| formula | space group | case | functional | d_min(N-Si) [Å] | d_min(N-Pd) [Å] | offset of the nitrogen atom from the closest occupied silicon site (perfect-crystal position) [Å] | shortest N–V_Si distance [Å] |
|---|---|---|---|---|---|---|---|
| palladium silicide | P-62m | N trapped at a vacancy of Si, the lowest of the inequivalent Si sites, N next to 1 Si and 3 Pd, host Si displaced off the lattice sites | DFT (r2SCAN) | 1.78 | 2.15 | 1.43 | 2.1 |